DFT results

Ni2P2Sc (space group I4/mmm, #139) by PBEsol → minimum optical phonon frequency ω_min at the Γ point (imaginary modes negative) 151.4 cm^-1, e-ph resistivity at room temperature (I ∥ ab) 18.56 μΩ-cm, c-axis electron-phonon resistivity at room temperature 12.94 μΩ-cm, dimensionless electron–phonon coupling λel-ph 0.230, electron mean free path λ (300 K) 10.69 nm
AgPt5Ta2 (space group P4/mmm, #123) by SevenNet-0 (machine-learned potential) (remark: without LO-TO splitting) → highest-frequency Γ mode without LO–TO splitting 170 cm^-1
Ba2PbS2SrTe2 (space group P2/m, #10) by PET-MAD-S 1.6 (machine-learned potential) (remark: doubtful: the cell and its end members may not have kept one structure) → energy of mixing ΔE_mix (reference states: Ba2SrPbTe4 and Ba2SrPbS4, both in space group P2/m) 79.16 meV per atom
AlO6Pb2Ta (space group Fm-3m, #225) by PBEsol → electron band mass 0.26 m_0
Br6Ca2Sr (space group P-62m, #189) by PBEsol → volume per atom 27.3 Å^3/atom
AgInS4Sn (space group I-4, #82) by LDA → reciprocal of the direction-averaged inverse hole effective mass 0.314 m_0, Voigt–Reuss–Hill shear modulus 19.05 GPa, Young's modulus (Voigt–Reuss–Hill average) 48.78 GPa, c11 50.82 GPa, c12 28.30 GPa
ordered In0.6Al0.4P0.2Sb0.8 (space group R3m, #160), +3% biaxial strain in (0001), no Poisson relaxation by HSE06 → calculated Eg^dir 0.162 eV
ordered Ba0.25Ca0.75Se (space group Pm-3m, #221) by PBEsol → volume per atom 28.3 Å^3/atom